Simulation summary

Task: estimate the r2SCAN result for a Ga atom (bonded to 4 O; 3.76 Å from the defect) at an O vacancy (charge 0; the missing O was bonded to 3 Ga; nearest metals Ga at 1.6 Å, Ga at 1.6 Å, Ga at 2.7 Å, Ga at 3.1 Å and Ga at 3.6 Å) in amorphous Ga2O3 (remark: such values missed their lab check; a learned potential made the glass).
Answer: quadrupole coupling C_Q of ⁷¹Ga 21.9 MHz and field-gradient asymmetry η 0.42

Q: What does r2SCAN give for a Ga atom (bonded to 6 O; to 4 O without the defect; 3.72 Å from the defect) at interstitial H (charge -1; as H on metal; nearest metals In at 1.8 Å, In at 2.0 Å, Ga at 2.4 Å, Ga at 3.3 Å and Ga at 3.6 Å) in amorphous indium gallium oxide with an atomic In:Ga ratio of 2:1 (remark: such values missed their lab check; a learned potential made the glass; usually not the lowest form at this charge)?
A: The quadrupole coupling C_Q of ⁷¹Ga is 18.9 MHz and the field-gradient asymmetry η is 0.33.

Task: estimate the LAK on r²SCAN geometries result for a Ga atom (bonded to 4 O; to 5 O without the defect; 3.95 Å from the defect) at an O vacancy (charge 0; the missing O was bonded to 3 Ga and 1 Zn; nearest metals Ga at 1.4 Å, Ga at 1.8 Å, Zn at 2.6 Å, Ga at 2.8 Å and Ga at 3.5 Å) in amorphous gallium zinc oxide with an atomic Ga:Zn ratio of 5:1 (remark: such values missed their lab check; a learned potential made the glass; includes a lasting rearrangement of the glass).
Answer: quadrupole coupling C_Q of ⁷¹Ga 10.7 MHz

Task: estimate the r2SCAN result for a Ga atom (bonded to 4 O; to 5 O without the defect; 2.65 Å from the defect) at an O vacancy (charge +2; the missing O was bonded to 3 Ga; nearest metals Ga at 2.1 Å, Ga at 2.3 Å, Ga at 2.7 Å, Ga at 2.7 Å and Ga at 3.8 Å) in amorphous In-Ga oxide (In:Ga = 1:5) (remark: such values missed their lab check; a learned potential made the glass).
Answer: quadrupole coupling C_Q of ⁷¹Ga 20.7 MHz and field-gradient asymmetry η 0.73

Q: What does HSE06 on r²SCAN geometries give for a Ga atom (bonded to 5 O; 3.97 Å from the defect) at an O vacancy (charge 0; the missing O was bonded to 2 In and 2 Ga; nearest metals Ga at 1.6 Å, In at 2.0 Å, In at 2.2 Å, Ga at 2.2 Å and Zn at 3.5 Å) in amorphous In-Ga-Zn-O (In:Ga:Zn = 2:3:1) (remark: such values missed their lab check; a learned potential made the glass)?
A: The quadrupole coupling C_Q of ⁷¹Ga is 18.3 MHz.

Task: estimate the LAK on r²SCAN geometries result for a Ga atom (bonded to 5 O; 3.98 Å from the defect) at an O vacancy (charge +2; the missing O was bonded to 3 In; nearest metals In at 2.7 Å, In at 2.7 Å, Ga at 2.8 Å, In at 2.9 Å and In at 3.2 Å) in amorphous indium gallium oxide with an atomic In:Ga ratio of 1:1 (remark: such values missed their lab check; a learned potential made the glass).
Answer: quadrupole coupling C_Q of ⁷¹Ga -18.2 MHz

Q: What does HSE06 on r²SCAN geometries give for a Ga atom (bonded to 4 O at 1.82 to 1.92 Å) (the higher in coupling of 2 such) in amorphous gallium zinc oxide with an atomic Ga:Zn ratio of 2:1 (pristine structure from quench run 7) (remark: such values missed their lab check; a learned potential made the glass)?
A: The quadrupole coupling C_Q of ⁷¹Ga is -10.9 MHz.

Q: What does LAK on r²SCAN geometries give for a Ga atom (bonded to 4 O; to 5 O without the defect; 2.31 Å from the defect) at an O vacancy with one H 2.4 Å away (charge -1; as H on metal; the missing O was bonded to 3 Ga; the metals nearest to the vacant site are Ga at 1.4 Å, Zn at 2.0 Å, Ga at 2.3 Å, Zn at 3.0 Å and Ga at 3.2 Å) in amorphous In-Ga-Zn-O (In:Ga:Zn = 1:2:1) (remark: such values missed their lab check; a learned potential made the glass; metals trap two of the electrons, and in HSE06 such forms are almost never as stable as charge +1)?
A: The quadrupole coupling C_Q of ⁷¹Ga is -27.8 MHz.